Calculated properties

α-cristobalite SiO$_2$(101) with 4.9 Q³ silanols/nm², C atom (in C12H33N4Ti; bonded to 2 H, N and C; C-N 1.46 Å, C-C 1.53 Å; one of 3 alike) of reacted Ti(NEtMe)4 (turned into C12H33N4Ti (with H from the slab, on O)), coverage 0.61 per nm² by HSE06 ΔSCF on r²SCAN+rVV10 geometries (remark: not checked against measurements; other products may be lower) -> core-level C 1s binding-energy shift (relative to C bonded to 2 H, N and C in gaseous Ti(NEtMe)4) 0.02 eV
hydroxylated monoclinic HfO2(-111), with 2.3 terminal OH and 2.3 bridging OH per nm², C atom (in C3H9Si; bonded to 3 H and Si; one of 3 alike) of reacted SiMe3Cl (split into C3H9Si (on O) and Cl (on Hf)), coverage 0.76 per nm² by r²SCAN ΔSCF on r²SCAN+rVV10 geometries (remark: not checked against measurements; other products may be lower) -> C 1s XPS chemical shift vs. C bonded to 3 H and one Si in gas-phase TMCS -0.86 eV, initial-state part of the C 1s shift (relative to C bonded to 3 H and Si in gaseous SiMe3Cl) 0.02 eV, final-state (screening) part of the C 1s shift (relative to C bonded to 3 H and Si in gaseous SiMe3Cl) -0.88 eV
Ru(0001) (clean surface), C atom (in CH3; bonded to 3 H, and to 3 Ru of the surface) of the adsorbed product of the step NMe2* → NMe* + CH3* (earlier: NMe2 is adsorbed alone), coverage 0.99 per nm² by RPBE ΔSCF on r²SCAN+rVV10 geometries (remark: not checked against measurements; the product may have lower forms) -> core-level C 1s binding-energy shift (relative to C bonded to 3 H and N in gaseous HNMe2, after adding the adsorbate-free surface's work function) -2.25 eV
bare Cu(111), C atom (bonded to 2 H, C and S) of intact adsorbed EtSH, coverage 1.14 per nm² by RPBE ΔSCF on r²SCAN+rVV10 geometries (remark: not checked against measurements) -> core-level C 1s binding-energy shift (relative to C bonded to 2 H, C and S in gaseous EtSH, after adding the adsorbate-free surface's work function) -1.45 eV
corundum (aluminium oxide), complex of a C-on-O substitution and a N-on-O substitution, charge +3, atom: C with 1 N at 1.29 Å, 1 O at 1.47 Å and 2 Al at 2.18 to 2.22 Å, part of the defect by r²SCAN ΔSCF (remark: such values missed their lab check; less sure, as charge may have moved towards the hole) -> C 1s binding energy minus that of carbon substituting for aluminum in charge state +1 -2.94 eV, final-state component of the C 1s CLS (vs. C_Al with q = +1) -0.69 eV
bare Mo(110), C atom (in C2H5N; bonded to 3 H and N) of the adsorbed product of the step NMe2* → MeN=CH2* + H* (earlier: NMe2 is adsorbed alone), coverage 0.89 per nm² by r²SCAN ΔSCF on r²SCAN+rVV10 geometries (remark: not checked against measurements; the product may have lower forms) -> core-level C 1s binding-energy shift (relative to C bonded to 3 H and N in gaseous HNMe2, after adding the adsorbate-free surface's work function) -1.34 eV, initial-state part of the C 1s shift (relative to C bonded to 3 H and N in gaseous HNMe2, after adding the adsorbate-free surface's work function) 1.25 eV, final-state (screening) part of the C 1s shift (relative to C bonded to 3 H and N in gaseous HNMe2, after adding the adsorbate-free surface's work function) -2.59 eV
β-Si3N4(0001) with 6.0 NH2 and 6.0 NH per nm², C atom (in C8H10O2Ru; bonded to O and Ru; one of 2 alike) of the adsorbed product of the step Ru(dmbd)(CO)3 → Ru(dmbd)(CO)2* + CO (dmbd = 2,3-dimethylbutadiene), coverage 0.67 per nm² by PBEsol ΔSCF on r²SCAN+rVV10 geometries (remark: not checked against measurements; the product may have lower forms) -> core-level C 1s binding-energy shift (relative to C bonded to O and Ru in gaseous Ru(dmbd)(CO)3) -2.55 eV
Ir(111) (clean surface), C atom (bonded to H and 2 C, and to Ir of the surface; one of 3 alike) of intact adsorbed pyridine, coverage 0.98 per nm² by RPBE ΔSCF on r²SCAN+rVV10 geometries (remark: not checked against measurements) -> core-level C 1s binding-energy shift (relative to C bonded to H and 2 C in gaseous pyridine, 1.39 and 1.39 Å from its heavy neighbours, after adding the adsorbate-free surface's work function) -1.00 eV